Calculated properties

At the PET-OMAD-S (machine-learned potential) level, In4P2AsSb (Cm) (remark: without LO-TO splitting) shows a maximum zone-center phonon frequency (no LO-TO splitting) of 313 cm^-1. According to GGA-PBE, a Se(Cl) center (site 2 of 3) in Cs6Cl5Br (Cmmm, #65) (x_Se = 10%) has a theoretical largest energy gap near the Fermi level of 3.924 eV and a theoretical energy of the lowest unoccupied state relative to the highest occupied state of 0.000 eV. At the GGA-PBE level, ordered CaZr0.5Ti0.5O3 (I4/m, #87) shows a formation enthalpy of -3.20 eV per atom. According to r2SCAN meta-GGA, the ordered Sc0.75In0.25N(11-20) surface (R-3m, #166) (film thickness 6.4 Å) has a CBM depth below vacuum of 2.86 eV.